DFT results

monoclinic La3Co2Zn4 [C2/m, #12]; DFT-r2SCAN; mean spins by Hirshfeld partitioning (Co): 1.45 μB
cubic ZrFeZn4 [F-43m, #216]; DFT-r2SCAN; mean spins by Hirshfeld partitioning (Fe): 2.47 μB
tetragonal Ti3Mn2Cu [P4/mmm, #123]; DFT-r2SCAN; mean spins by Hirshfeld partitioning (Mn): 2.43 μB
tetragonal ordered Zr0.5Ti1.5Fe [P4/mmm, #123]; DFT-r2SCAN; mean spins by Hirshfeld partitioning (Fe): 1.35 μB
tetragonal ScZrFeRh [P4mm, #99]; DFT-r2SCAN; mean spins by Hirshfeld partitioning (Fe): 1.17 μB
tetragonal Zr4FeIr [I422, #97]; DFT-r2SCAN; mean spins by Hirshfeld partitioning (Fe): 1.55 μB
cubic NbCoRhCu [F-43m, #216]; DFT-r2SCAN; mean spins by Hirshfeld partitioning (Co): 1.31 μB
orthorhombic Y2CoGa [Amm2, #38]; DFT-r2SCAN; mean spins by Hirshfeld partitioning (Co): 1.42 μB
monoclinic Y4CoSe3 [P2/c, #13]; DFT-r2SCAN; mean spins by Hirshfeld partitioning (Co): 0.56 μB
Y2ZrCo2 [P4/mbm]; DFT-r2SCAN; mean spins by Hirshfeld partitioning (Co): 0.93 μB
tetragonal VRh2Pd [P4/mmm, #123]; DFT-r2SCAN; mean spins by Hirshfeld partitioning (V): 0.87 μB
tetragonal SrLaY2Fe [P4/mmm, #123]; DFT-r2SCAN; mean spins by Hirshfeld partitioning (Fe): 1.47 μB
hexagonal Sc3Mn3Al7Si5 [P63/mmc, #194]; DFT-r2SCAN (remark: The state that began with all its spins parallel has moments of quite other sizes, and lies 6.0 meV per spin above this order in r2SCAN, which is far less than in the model. So its spins don't follow the model, and none of these values can be relied on); mean spins by Hirshfeld partitioning (Mn): 0.60 μB
orthorhombic Ta2Nb5Fe [Pbam, #55]; DFT-r2SCAN; mean spins by Hirshfeld partitioning (Fe): 1.87 μB
cubic La12Co6Ge [Im-3, #204]; DFT-r2SCAN; mean spins by Hirshfeld partitioning (Co): 0.80 μB
tetragonal VNiRh2 [P4/mmm, #123]; DFT-r2SCAN; mean spins by Hirshfeld partitioning (V): 0.49 μB
cubic NbCoRuZn [F-43m, #216]; DFT-r2SCAN (remark: The state that began with all its spins parallel has moments of quite other sizes, and lies 22 meV per spin above this order in r2SCAN, which is far less than in the model. So its spins don't follow the model, and none of these values can be relied on); mean spins by Hirshfeld partitioning (Co): 0.95 μB
tetragonal Cr2Rh9Pd [P4/mmm, #123]; DFT-r2SCAN; mean spins by Hirshfeld partitioning (Cr): 2.62 μB
SrNiO3 [Pm-3m]; DFT-r2SCAN; mean spins by Hirshfeld partitioning (Ni): 0.81 μB
orthorhombic Sc2ZrFe [Cmcm, #63]; DFT-r2SCAN; mean spins by Hirshfeld partitioning (Fe): 1.77 μB
CrRh3 [P63/mmc]; DFT-r2SCAN (remark: With all its spins parallel, the crystal lies 28 meV per spin above this order in r2SCAN, which is far more than in the model. So its spins don't follow the model, and none of these values can be relied on); mean spins by Hirshfeld partitioning (Cr): 2.53 μB
Hf2FePd [P4/mmm]; DFT-r2SCAN; mean spins by Hirshfeld partitioning (Fe): 1.69 μB
orthorhombic Ti2Mn [Cmcm, #63]; DFT-r2SCAN (remark: The state that began with all its spins parallel has moments of quite other sizes, and lies 60 meV per spin above this order in r2SCAN, which is far more than in the model. So its spins don't follow the model, and none of these values can be relied on); mean spins by Hirshfeld partitioning (Mn): 0.71 μB
orthorhombic Ti2CoNi [Amm2, #38]; DFT-r2SCAN; mean spins by Hirshfeld partitioning (Co): 0.55 μB